At the r2SCAN+rVV10 level, NiAs-type CoAs (remark: the magnetic order is undecided) shows a maximum atomic magnetic moment μ$_{max}$ of 0.45 μ_B, a magnetic polarization J of 0.00 T, an abs(P(E$_{F}$)) of 0.00 % and an energetic preference for ferromagnetism over the lowest-lying alternative ordering of -3 meV per magnetic atom.
According to DFT-r2SCAN, Mg$_{2}$AuF$_{6}$ (space group P4$_{2}$/mnm, #136) has a maximum atomic magnetic moment μ$_{max}$ of 0.59 μ_B, a magnetic polarization J of 0.00 T and an energetic preference for ferromagnetism over the lowest-lying alternative ordering of -11 meV per magnetic atom.
At the DFT-r2SCAN level, GdAlO$_{3}$ (space group R$\bar{3}$c, #167) shows a maximum atomic magnetic moment μ$_{max}$ of 6.87 μ_B, a magnetic polarization J of 0.00 T and an energetic preference for ferromagnetism over the lowest-lying alternative ordering of -2.3 meV per magnetic atom. Experiment gives GdAlO3 (Pnma) an ordered moment of 6.1 μB (for Gd, below 0.83 of the Néel temperature, neutron diffraction).
At the DFT-r2SCAN level, SrLaAl (space group Cmcm, #63) (remark: the magnetic order is undecided) shows a maximum atomic magnetic moment μ$_{max}$ of 0.19 μ_B, a magnetic polarization J of 0.09 T and an abs(P(E$_{F}$)) of 34 %.
According to DFT-r2SCAN, Cr$_{2}$ZnGe (space group P6$_{3}$/mmc, #194) has a maximum atomic magnetic moment μ$_{max}$ of 3.13 μ_B, a magnetic polarization J of 0.00 T, an abs(P(E$_{F}$)) of 0.00 % and an energetic preference for ferromagnetism over the lowest-lying alternative ordering of -417.8 meV per magnetic atom.
According to r2SCAN+U, CuNiHfO$_{4}$ (space group P4$_{1}$22, #91) has a maximum atomic magnetic moment μ$_{max}$ of 1.64 μ_B, a magnetic polarization J of 0.00 T and an energetic preference for ferromagnetism over the lowest-lying alternative ordering of -20 meV per magnetic atom.
According to DFT-r2SCAN, Ni$_{2}$AlZr$_{2}$N$_{5}$ (space group P1, #1) has a maximum atomic magnetic moment μ$_{max}$ of 1.51 μ_B, a magnetic polarization J of 0.11 T and an energetic preference for ferromagnetism over the lowest-lying alternative ordering of -149 meV per magnetic atom.
At the DFT-r2SCAN level, AcNiO$_{3}$ (space group Pm$\bar{3}$m, #221) shows a maximum atomic magnetic moment μ$_{max}$ of 1.04 μ_B, a magnetic polarization J of 0.20 T, an abs(P(E$_{F}$)) of 100 % and an energetic preference for ferromagnetism over the lowest-lying alternative ordering of 9 meV per magnetic atom.
According to DFT-r2SCAN, Na$_{3}$AlOs$_{2}$Si$_{2}$O$_{12}$ (space group I4$_{1}$/acd, #142) has a maximum atomic magnetic moment μ$_{max}$ of 1.32 μ_B, a magnetic polarization J of 0.00 T and an energetic preference for ferromagnetism over the lowest-lying alternative ordering of -54.4 meV per magnetic atom.
At the DFT-r2SCAN level, Ni2TeO6 (space group P312) shows a maximum atomic magnetic moment μ$_{max}$ of 1.60 μ_B, a magnetic polarization J of 0.00 T and an energetic preference for ferromagnetism over the lowest-lying alternative ordering of -7 meV per magnetic atom.
At the DFT-r2SCAN level, MnCoAl$_{2}$ (space group P4$_{2}$/mmc, #131) shows a maximum atomic magnetic moment μ$_{max}$ of 3.12 μ_B, a magnetic polarization J of 0.45 T, an abs(P(E$_{F}$)) of 47 % and an energetic preference for ferromagnetism over the lowest-lying alternative ordering of 54 meV per magnetic atom.
According to DFT-r2SCAN, Ti$_{2}$MoCr (space group C2/m, #12) has a maximum atomic magnetic moment μ$_{max}$ of 2.87 μ_B, a magnetic polarization J of 0.00 T and an abs(P(E$_{F}$)) of 0.00 %.